DFT results

Calculations on Au at an interstitial site in m-hafnium oxide (net magnetization 1 μB (q = +2), 0 μB (q = +1)) with DD-r2SCAN (remark: one charge is never the lowest (negative U)) yield a transition level ε(+2/+1) measured from the VBM of 2.59 eV and a transition level ε(+2/+1) measured down from the CBM of 3.99 eV.

With hybrid DFT (HSE06), we obtain for interstitial O in a-InGaZnO4 at a reduced density of 5.53 g/cm³ (peroxo site, q = 0 geometry: d(O–Ga) = 1.87 Å, d(O–Zn) = 1.95 Å, d(O′–Zn) = 1.96 and 2.19 Å) (remark: a learned potential made the glass; not checked against measurements, and a related check on crystals missed; one site in one model; includes a lasting rearrangement of the glass) a transition level ε(0/-2) measured from the VBM of 1.56 eV.